reaction Ti(N(CH3)2)2Cl2* → Ti(N(CH3)2)Cl2* + N(CH3)2* on Si-terminated C54-TiSi2(111) precovered with 17.6 Ti per nm², 1.36 nm² cell; optB88-vdW//rev-vdW-DF2 (remark: the same calculation in rev-vdW-DF2 missed its lab check on clean surfaces' barriers; the program warned about an electronic state); transition-state energy relative to the gas-phase reactant -4.43 eV; transition-state energy relative to that on the clean surface, both referenced to the gas phase -2.93 eV
ferroelectric orthorhombic HfO2, substitutional N on the O site neighboring substitutional Ta on the Hf site (N_O–Ta_Hf), charge +2, at a 3-fold site of O, C1 symmetry, atom: the defect's N, with 1 O, 1 Ta and 2 Hf as neighbours; r2SCAN; on-site force constant along the stiffest axis (all other atoms fixed) 24.4 eV/Å²; on-site force constant along the intermediate principal axis (all other atoms fixed) 14.5 eV/Å²; minimum principal value of the onsite force-constant tensor Φ_ii (all other atoms clamped) 10.5 eV/Å²
CH2C(CH)CH2* → CH2C(C)CH2* + H* on the Al-terminated Ni2Al3(10-11) surface; harmonic transition-state theory on r2SCAN+rVV10//rev-vdW-DF2 (remark: the same calculation in rev-vdW-DF2 missed its lab check on barriers); log10 k_fwd (s⁻¹) at 200 °C -3.5; log10 k_fwd (s⁻¹) at 300 °C -0.5; log10 k_fwd (s⁻¹) at 400 °C 1.6; 300 °C reverse rate constant per site at unit coverages, log10(k/s⁻¹) -1.4
β-Si3N4(0001) with 6.0 F and 6.0 NH per nm², etch step (*N)SiF3 + Cl(g) → *N• + SiClF3(g) (Cl• breaking the last Si-N back bond, from the Si side; once the site has reacted with 2 HF), 1.50 nm² cell; transition-state theory on r2SCAN+rVV10 (remark: this method missed its lab check on barriers; semilocal DFT tends to lower or remove radicals' barriers; without the halogen atom's spin-orbit coupling); log10 of the rate per empty site in s⁻¹ for gas-phase reactant at 1 Torr crossing the barrier at 250 °C 3.7; log10 of the rate per empty site in s⁻¹ for gas-phase reactant at 1 Torr crossing the barrier at 600 °C 3.7
a-InGaO (In:Ga = 1:1), metal atom (of those within 4 Å) whose 1s level changes most at interstitial H (charge +1); HSE06 ΔSCF on r2SCAN geometries (remark: not checked against measurements; a learned potential made the glass; some sites include a lasting rearrangement of the glass); 1-standard-deviation spread of the Ga 2p XPS chemical shift over the 13 sites at which that atom is gallium 0.28 eV; 1-standard-deviation spread of the In 3d XPS chemical shift over the 19 sites at which that atom is indium 0.26 eV
a-In–Ga–Zn–O with cation ratio In:Ga:Zn = 2:1:1, Ga atom (bonded to 4 O; 3.37 Å from the defect) at an O vacancy holding one H (charge -1; as H on metal; the missing O was bonded to 3 In and 1 Zn; nearest metals Zn at 1.7 Å, In at 1.9 Å, In at 2.0 Å, In at 2.4 Å and Ga at 3.7 Å); HSE06 on r2SCAN geometries (remark: such values missed their lab check; a learned potential made the glass; it may ionize in a larger cell; metals trap two of the electrons, and in HSE06 such forms are almost never as stable as charge +1); nuclear quadrupole coupling constant C_Q of ⁷¹Ga 20.8 MHz
bcc W Σ17(530)/[001] symmetric tilt GB with N solute atoms, interstitial, 1.14 solute atoms per nm²; r2SCAN + Landauer transport (remark: this method missed its lab check on pure metals' clean boundaries; may not be converged); excess specific resistance relative to the clean boundary 0.010 fΩ m²; resistance-area product 1.56 fΩ m²; R̄ 56.7 %; G/A (Landauer) 0.3641 ×10¹⁵ S/m²
beta-Ga2O3 (C2/m), vacancy of O next to a vacancy of O, charge +1, spin 1/2, on the O site with 3 Ga at a mean 1.91 Å and the O site with 3 Ga at a mean 1.87 Å, about C1 symmetry, nucleus: Ga with 5 O at 1.90 to 2.03 Å, 3.57 Å from the atom with the most spin; r2SCAN on HSE06 geometries (remark: this charge is never the stable one; the isotropic part lacks core polarization; in a test radical the isotropic part was over 25% off the all-electron value); Fermi contact term for ⁶⁹Ga 208 MHz; Ga-69 dipolar hyperfine constant A_dip (A∥ = A_iso + 2A_dip) 11.5 MHz
rutile TiO2 (P42/mnm, #136), substitutional Hg on the Ti site (Hg_Ti), net spin 1 μB at charge +1 and 0 μB at charge 0; HSE06 (remark: one charge is never the lowest (negative U); depends on the cell's size; such values missed their lab check); 0 K emission peak width (FWHM) for capture of a CBM electron by the +1 charge state 0.51 eV
3C-SiC (F-43m) with Zn on 3.12% of the C sites (1.5×10²¹ cm⁻³), periodic array of neutral dopants, at the undoped r2SCAN lattice, no spin-orbit coupling; HSE06 on r2SCAN geometries (remark: not checked against measurements; the valence band edge is ill-defined); theoretical mean energy of the second-lowest majority-spin impurity band in the gap above the valence band edge 1.37 eV; theoretical minimum energy of the second-lowest majority-spin defect band within the gap, measured from the valence-band edge 1.19 eV; theoretical top edge of the second-lowest spin-majority impurity band in the band gap relative to the valence band maximum 1.51 eV; filling fraction of the second-lowest in-gap impurity band in the majority-spin channel 100 %; Zn weight of the second-lowest majority-spin in-gap impurity band 26 %; neighbor-atom character around Zn of the second-lowest in-gap impurity band in the majority-spin channel 28 %
hydroxylated hexagonal La2O3(0001), with 10.0 OH per nm², surface O atom (bonded to 3 La, and to Hf of the adsorbate; 0.7 Å below the adsorbate-free surface's top heavy atom) beside intact adsorbed HfCl4, coverage 0.83 per nm²; r2SCAN ΔSCF on r2SCAN+rVV10 geometries (remark: its lab check passed, but had no case like this; one of several forms of this termination; the surface is metastable, as it has a lower form; a bond of the surface opens; a little less sure, as it converged slowly); O 1s binding energy (referenced to the vacuum level of the adsorbate-free surface, calibrated to one measured line) 533.14 eV
bixbyite In2O3 (Ia-3), Co on In's site, on the In site with 6 O neighbours at a mean 2.18 Å, net spin 1 μB at charge +1 and 2 μB at charge 0, in a metastable form at charge 0; r2SCAN (remark: a lower electronic state was found; the host also self-traps holes; such energies were too low in their lab check); E_em for hole capture at q = 0 (vertical, if radiative) 0.31 eV
an extra P atom in amorphous Ru70Ta30, relaxed from the largest voids, mean over sites; PBEsol on r2SCAN geometries (remark: not checked against measurements; a learned potential made the glass); solution energy with respect to elemental bulk P -1.81 eV; solution energy at the transition state of the lowest-barrier hop (bulk P reference) -0.65 eV
CF2 adsorbed on bare 4H-SiC(11-20), coverage 0.93 per nm², intact; rev-vdW-DF2//r2SCAN+rVV10 (remark: the same calculation in r2SCAN+rVV10 missed its lab check; at best metastable, as a reacted form is lower in r2SCAN+rVV10); binding energy to the surface (negative if bound) -3.06 eV
AlAs(110) slab, otherwise clean, reaction PH2* → PH* + H* (decomposition of an adsorbed fragment; the group's H moves to a surface Al atom that is two bonds from its site, and its P atom bonds to a surface As atom that is three or more bonds from its site) at two bonded surface atoms (Al-PH2 and As-H), 1.36 nm² cell; HSE06-D3(BJ)//r2SCAN+rVV10 (remark: r2SCAN+rVV10 missed its lab check on barriers; a lower path may exist); reaction barrier 1.64 eV; backward energy barrier 0.93 eV
wurtzite AlN (P63mc), Hf on Al's site next to a vacancy of Al, charge -2, atom: N with 3 Al at 1.78 to 1.80 Å, 2.1 Å from the defect; PBEsol ΔSCF on r2SCAN geometries (remark: such values missed their lab check); ΔE_B(N 1s) relative to the perfect crystal -2.55 eV